Calculated properties

gaseous Mo(C4H6)(CO)2, name: (butadiene)dicarbonylmolybdenum | CCSD(T)//ωB97X-D3(BJ) (remark: not checked against measurements; a ground state's spin is unsure) | adiabatic ionisation energy: 7.17 eV
gaseous Se(NEt2)(OH), name: (diethylamido)(hydroxo)selenium | r2SCAN-D4//ωB97X-D3(BJ) (remark: not checked against measurements; the ion is at best metastable) | adiabatic ionisation energy: 7.33 eV
gaseous dmap, name: 1-dimethylamino-2-propoxyl radical | PBE0-D3(BJ)//ωB97X-D3(BJ) (remark: not checked against measurements) | adiabatic IE with rearrangement upon ionization: 4.46 eV
gaseous Ta(NMe2)2, name: bis(dimethylamido)tantalum | CCSD(T)//ωB97X-D3(BJ) (remark: not checked against measurements; a ground state's spin is unsure) | adiabatic ionisation energy: 5.81 eV
gaseous Cr(CO)3(NH3), name: amminetricarbonylchromium | ωB97M-V//ωB97X-D3(BJ) (remark: not checked against measurements; a ground state's spin is unsure) | adiabatic ionisation energy: 5.54 eV
gaseous Ni(Me-amd)2, name: bis(N,N'-dimethylacetamidinato)nickel | B2GP-PLYP-D3(BJ)//ωB97X-D3(BJ) (remark: not checked against measurements; spin-contaminated; an electronic state is unsure; this method's vertical and adiabatic electronic energies are in an impossible order, so at least one is poor) | adiabatic ionisation energy: 6.80 eV
gaseous TeMe(NHtBu), name: (tert-butylamido)(methyl)tellurium | r2SCAN-D4//ωB97X-D3(BJ) (remark: not checked against measurements; the ion is at best metastable) | adiabatic ionisation energy: 6.94 eV
gaseous Ti(OMe)2(OSiMe3), name: dimethoxo(trimethylsiloxo)titanium | ωB97M-V//ωB97X-D3(BJ) (remark: not checked against measurements) | adiabatic ionisation energy: 6.71 eV
gaseous SbCl2(NEtMe), name: dichloro(ethylmethylamido)antimony | B2GP-PLYP-D3(BJ)//ωB97X-D3(BJ) (remark: not checked against measurements; the ion is at best metastable) | adiabatic ionisation energy: 8.04 eV
gaseous BMe(tBu), name: (tert-butyl)(methyl)boron | ωB97M-V//ωB97X-D3(BJ) (remark: not checked against measurements) | adiabatic ionisation energy: 5.64 eV
gaseous NbO(OiPr)2, name: diisopropoxooxoniobium | ωB97M-V//ωB97X-D3(BJ) (remark: not checked against measurements) | adiabatic ionisation energy: 6.91 eV
gaseous NbCl4(OiPr), name: tetrachloro(isopropoxo)niobium | B2GP-PLYP-D3(BJ)//ωB97X-D3(BJ) (remark: not checked against measurements; the ion is at best metastable) | adiabatic ionisation energy: 9.48 eV
gaseous ScPhCl2, name: dichloro(phenyl)scandium | PBE0-D3(BJ)//ωB97X-D3(BJ) (remark: not checked against measurements) | adiabatic IE with rearrangement upon ionization: 7.97 eV | EA (vertical): 1.01 eV | adiabatic electron affinity (AEA) for forming the rearranged anion: 1.50 eV | vertical detachment energy of the rearranged negative ion: 1.77 eV
gaseous SeCl(NHtBu), name: (tert-butylamido)chloroselenium | CCSD(T)//ωB97X-D3(BJ) (remark: not checked against measurements; the ion is at best metastable) | adiabatic ionisation energy: 8.17 eV
gaseous Cr(CO)4, name: tetracarbonylchromium | CCSD(T)//ωB97X-D3(BJ) (remark: a large triples correction; a ground state's spin is unsure) | adiabatic ionisation energy: 7.12 eV